When a surface W atom (bonded to 10 W, and to Cl of the adsorbate; level with the adsorbate-free surface's top heavy atom; one of 7 alike) beside reacted SiCl4 (split into ClSi (on W) and 3 × Cl (on W)) on bare W(110) slab (coverage = 0.88/nm2) is calculated with PBEsol ΔSCF on r²SCAN+rVV10 geometries (remark: its lab check passed, but had no case like this; other products may be lower), the core-level W 4f7/2 binding energy (from the Fermi level, calibrated to one measured line) is 31.26 eV and the core-level W 4f7/2 binding-energy shift (relative to the substrate's own line) is -0.13 eV.